PBEsol ΔSCF on r²SCAN+rVV10 geometries predicts that a surface Si atom (bonded to 3 N, and to O of the adsorbate; 1.8 Å below the adsorbate-free surface's top heavy atom) beside reacted O3 (split into H2NO (with NH2 from the slab, with no bond to the surface) and O2 (on Si)) on β-Si$_{3}$N$_{4}$(10$\bar{1}$0) (4.5 NH$_{2}$/nm², 4.5 NH/nm²) (coverage 0.76 per nm²) (remark: its lab check passed, but had no case like this; other products may be lower) has a Si 2p3/2 core ionization energy (relative to the vacuum level of the surface with no adsorbate, calibrated using one experimental peak) of 105.71 eV and a binding energy offset of the silicon 2p3/2 photoemission peak from the substrate's own peak of 0.26 eV.
HSE06 ΔSCF on r²SCAN+rVV10 geometries predicts that a surface Si atom (bonded to 4 Si, and to O of the adsorbate; level with the adsorbate-free surface's top heavy atom) beside intact adsorbed MeOH on bare Si(111), with adatoms and rest atoms (2×2) (coverage 0.65 per nm²) (remark: the real surface's full reconstruction is left out) has a Si 2p3/2 core ionization energy (relative to the vacuum level of the surface with no adsorbate, calibrated using one experimental peak) of 105.33 eV and a binding energy offset of the silicon 2p3/2 photoemission peak from the substrate's own peak of 1.22 eV.
r²SCAN ΔSCF on r²SCAN+rVV10 geometries predicts that a surface Si atom (bonded to 2 Si and Ge, and to O of the adsorbate; 0.7 Å below the adsorbate-free surface's top heavy atom) beside intact adsorbed iPrOH on bare Si0.5Ge0.5(100), with buckled dimers (p(2×2)) (coverage 0.82 per nm²) (remark: one random arrangement of the alloy) has a Si 2p3/2 core ionization energy (relative to the vacuum level of the surface with no adsorbate, calibrated using one experimental peak) of 105.05 eV, a binding energy offset of the silicon 2p3/2 photoemission peak from the substrate's own peak of 0.85 eV, a Si 2p3/2 core-level shift excluding final-state screening, relative to the same line of the substrate of 0.66 eV and a ΔBE_final(Si 2p3/2) vs. substrate peak of 0.19 eV.
PBEsol ΔSCF on r²SCAN+rVV10 geometries gives a Si atom (in SiH2; bonded to 2 H, and to 4 Cu of the surface) of reacted SiH2I2 (split into SiH2 (on Cu) and 2 × I (on Cu)) on adsorbate-free Cu (100) facet (coverage 0.99 per nm²) (remark: its lab check passed, but had no case like this; other products may be lower) a binding energy of the Si 2p3/2 photoemission line (zero at the Fermi level, calibrated using one measured line) of 99.24 eV.
HSE06 ΔSCF on r²SCAN+rVV10 geometries gives a surface Si atom (bonded to H and 3 C; level with the adsorbate-free surface's top heavy atom) beside reacted PH3 (split into PH2 (on C) and H (on Si)) on bare 4H-SiC(11$\bar{2}$0) (coverage 0.93 per nm²) (remark: its lab check passed, but had no case like this; other products may be lower) a Si 2p3/2 core ionization energy (relative to the vacuum level of the surface with no adsorbate, calibrated using one experimental peak) of 105.40 eV and a binding energy offset of the silicon 2p3/2 photoemission peak from the substrate's own peak of -0.16 eV.
HSE06 ΔSCF on r²SCAN+rVV10 geometries gives a Si atom (bonded to H and 3 C) of intact adsorbed SiHMe3 on am-Al$_{2}$O$_{3}$ with a surface F concentration of 7.2 at./nm² (coverage 0.90 per nm²) (remark: its lab check passed, but had no case like this; one small patch, and a learned potential made the glass; the surface is metastable, as it has a lower form) a Si 2p3/2 core ionization energy (relative to the vacuum level of the surface with no adsorbate, calibrated using one experimental peak) of 107.04 eV.
PBEsol ΔSCF on r²SCAN+rVV10 geometries gives a Si atom (bonded to 2 H, and to O and Hf of the surface) of intact adsorbed SiH2 on hydroxylated monoclinic HfO$_{2}$($\bar{1}$11) surface (2.3 terminal OH/nm², 2.3 bridging OH/nm²) (coverage 0.76 per nm²) (remark: its lab check passed, but had no case like this) a Si 2p3/2 core ionization energy (relative to the vacuum level of the surface with no adsorbate, calibrated using one experimental peak) of 104.94 eV.
r²SCAN ΔSCF on r²SCAN+rVV10 geometries gives a Si atom (bonded to 3 Cl and Si) of intact adsorbed Si2Cl6 on OH-terminated m-ZrO$_{2}$($\bar{1}$11) (4.5 bridging OH nm⁻²) (coverage 0.75 per nm²) (remark: its lab check passed, but had no case like this; partly dissociated, with a bond stretched by over 18%; a bond of the surface opens) a Si 2p3/2 core ionization energy (relative to the vacuum level of the surface with no adsorbate, calibrated using one experimental peak) of 106.68 eV.
r²SCAN ΔSCF on r²SCAN+rVV10 geometries gives a surface Si atom (bonded to O and 2 C, and to Si of the adsorbate; 1.4 Å below the adsorbate-free surface's top heavy atom) beside reacted SiF2 (turned into CH3F2Si (with CH3 from the slab, on Si)) on α-cristobalite SiO$_{2}$(101) surface with 2.4 OSi(CH3)3 and 2.4 OH groups per nm² (coverage 0.61 per nm²) (remark: its lab check passed, but had no case like this; one of several forms of this termination; other products may be lower) a Si 2p3/2 core ionization energy (relative to the vacuum level of the surface with no adsorbate, calibrated using one experimental peak) of 105.78 eV, a binding energy offset of the silicon 2p3/2 photoemission peak from the substrate's own peak of -2.06 eV, a Si 2p3/2 core-level shift excluding final-state screening, relative to the same line of the substrate of -1.49 eV and a ΔBE_final(Si 2p3/2) vs. substrate peak of -0.57 eV.